DFT results

Task: estimate the r²SCAN result for a (110)-oriented film of PbSnS₂ (~12 Å thick ({100} of the parent cubic lattice), outermost Pb replaced by Mg).
Answer: ionization potential 4.3 eV

Task: estimate the PBE+D3(BJ) result for Br incorporated on the Se sublattice (BrSe) in silicon diselenide (SiSe₂) (space group C2/c, no. 15) (1 out of 24).
Answer: substitution energy 0.9 eV

Task: estimate the r²SCAN result for In₄ZnMgO₈ (space group F-43m, no. 216).
Answer: bulk modulus 152 GPa

Q: What does PET-OMat-S (machine-learned potential) give for Zr₂GeSi₃N₈ (space group R-3m, no. 166)?
A: The bulk modulus is 229 GPa.

Q: What does PBE give for the (10-10) face of Ni₂Ge₃ (space group P-3m1, no. 164) (10.5-Å-thick slab)?
A: The surface energy is 1.0 J/m².

Q: What does PBE give for the (11-20) surface of GaAl2SbAs2 (space group P3m1) (8.4 Å film)?
A: The calculated band gap is 0.9 eV.

Q: What does PBEsol+D3(BJ) give for a 2D sheet of BiSbSe₂Te (space group P2/m, no. 10) (1L) (remark: doubtful: it includes the strain energy of another functional's geometry)?
A: The formation energy is -0.1 eV per atom.

Task: estimate the revPBE+D3(BJ) result for the (11-20) face of B₃PAsSb (space group P3m1, no. 156) (6.8-Å-thick slab).
Answer: electron affinity 4.6 eV